{"compound": "amorphous InGaZnO4 of low density (5.53 g/cm³)", "system": "In atom (bonded to 4 O; to 5 O without the defect; 3.31 Å from the defect) at an O vacancy holding one H (charge -1; as H on metal; the missing O was bonded to 2 In and 1 Zn; nearest metals Zn at 1.7 Å, In at 1.7 Å, In at 2.3 Å, Zn at 3.2 Å and In at 3.3 Å)", "method": "HSE06 on r²SCAN geometries", "remark": "such values missed their lab check, which had only other elements; a learned potential made the glass; metals trap two of the electrons, and in HSE06 such forms are almost never as stable as charge +1; the sign means little, as η is near 1", "C_Q(¹¹⁵In) [MHz]": -249}